First-principles data

β-copper(II) pyrophosphate by r2SCAN -> Cu-site Vzz -15.7 ×10²¹ V/m², asymmetry parameter η of the Cu EFG tensor 0.04, magnitude of the Cu quadrupole coupling constant 83.6 MHz, highest ν_NQR(Cu) 41.8 MHz, P-site Vzz 6.33 ×10²¹ V/m², asymmetry parameter η of the P EFG tensor 0.30
Ta3W6Mo in P21/m by r2SCAN -> Mo-site Vzz -2.08 ×10²¹ V/m², asymmetry parameter η of the Mo EFG tensor 0.06, magnitude of the Mo quadrupole coupling constant 1.10 MHz, highest ν_NQR(Mo) 0.331 MHz
Na5CaH7 in Cmcm, orthorhombic by r2SCAN -> Ca-site Vzz -2.52 ×10²¹ V/m², asymmetry parameter η of the Ca EFG tensor 0.37, magnitude of the Ca quadrupole coupling constant 2.48 MHz, highest ν_NQR(Ca) 0.525 MHz
LiYAc2S5 in Cmc21 by r2SCAN -> Li-site Vzz 0.198 ×10²¹ V/m², asymmetry parameter η of the Li EFG tensor 0.29, magnitude of the Li quadrupole coupling constant 0.191 MHz, highest ν_NQR(Li) 0.097 MHz, Y-site Vzz -3.94 ×10²¹ V/m², asymmetry parameter η of the Y EFG tensor 0.97
SrAl2Te4 in P4/nbm by r2SCAN+rVV10 -> Sr-site Vzz 1.94 ×10²¹ V/m², asymmetry parameter η of the Sr EFG tensor 0.00, magnitude of the Sr quadrupole coupling constant 14.3 MHz, highest ν_NQR(Sr) 2.38 MHz, Te-site Vzz -24.1 ×10²¹ V/m², asymmetry parameter η of the Te EFG tensor 0.45
Sc3Ni8Sn in R3m, rhombohedral by r2SCAN -> Sn-site Vzz 1.42 ×10²¹ V/m², asymmetry parameter η of the Sn EFG tensor 0.00
YTa3N6 in P21/m by r2SCAN -> Y-site Vzz 2.27 ×10²¹ V/m², asymmetry parameter η of the Y EFG tensor 0.79
PtTe2 in P-3m1 by r2SCAN+rVV10 -> Te-site Vzz -1.68 ×10²¹ V/m², asymmetry parameter η of the Te EFG tensor 0.00
Y12Co6Ga in Im-3, cubic by r2SCAN -> Y-site Vzz -4.14 ×10²¹ V/m², asymmetry parameter η of the Y EFG tensor 0.79, Co-site Vzz 4.97 ×10²¹ V/m², asymmetry parameter η of the Co EFG tensor 0.99, magnitude of the Co quadrupole coupling constant 50.5 MHz, highest ν_NQR(Co) 9.69 MHz
ordered Cs1.5Rb0.5WS4 in P-3m1, trigonal by r2SCAN+rVV10 -> Rb-site Vzz -4.18 ×10²¹ V/m², asymmetry parameter η of the Rb EFG tensor 0.00, magnitude of the Rb quadrupole coupling constant 13.5 MHz, highest ν_NQR(Rb) 6.75 MHz, W-site Vzz -4.57 ×10²¹ V/m², asymmetry parameter η of the W EFG tensor 0.00
Ba2Ce2O5 in C2/m, monoclinic by r2SCAN+U -> Ba-site Vzz 5.49 ×10²¹ V/m², asymmetry parameter η of the Ba EFG tensor 0.46, magnitude of the Ba quadrupole coupling constant 31.4 MHz, highest ν_NQR(Ba) 16.2 MHz
BaCoGe2 in Cmcm by r2SCAN -> Ba-site Vzz 1.69 ×10²¹ V/m², asymmetry parameter η of the Ba EFG tensor 0.36, magnitude of the Ba quadrupole coupling constant 9.67 MHz, highest ν_NQR(Ba) 4.94 MHz, Co-site Vzz 1.48 ×10²¹ V/m², asymmetry parameter η of the Co EFG tensor 0.55
CsNpSe2F in P21/m by r2SCAN+rVV10 -> Cs-site Vzz -3.27 ×10²¹ V/m², asymmetry parameter η of the Cs EFG tensor 0.13, magnitude of the Cs quadrupole coupling constant 0.271 MHz, highest ν_NQR(Cs) 0.058 MHz, F-site Vzz 2.92 ×10²¹ V/m², asymmetry parameter η of the F EFG tensor 0.09
ScZrFeSi2 in C2/m, monoclinic by r2SCAN -> Sc-site Vzz -1.34 ×10²¹ V/m², asymmetry parameter η of the Sc EFG tensor 0.72, magnitude of the Sc quadrupole coupling constant 7.14 MHz, highest ν_NQR(Sc) 1.44 MHz, Zr-site Vzz -2.37 ×10²¹ V/m², asymmetry parameter η of the Zr EFG tensor 0.73
Na2InSbCl6 in R3, rhombohedral by r2SCAN+rVV10 -> In-site Vzz 0.23 ×10²¹ V/m², asymmetry parameter η of the In EFG tensor 0.00, magnitude of the In quadrupole coupling constant 4.25 MHz, highest ν_NQR(In) 0.709 MHz, Sb-site Vzz -3.89 ×10²¹ V/m², asymmetry parameter η of the Sb EFG tensor 0.00
RhPdSb in P4/nmm, tetragonal by r2SCAN -> Rh-site Vzz 2.33 ×10²¹ V/m², asymmetry parameter η of the Rh EFG tensor 0.00, Pd-site Vzz -5.13 ×10²¹ V/m², asymmetry parameter η of the Pd EFG tensor 0.00, magnitude of the Pd quadrupole coupling constant 81.9 MHz, highest ν_NQR(Pd) 24.6 MHz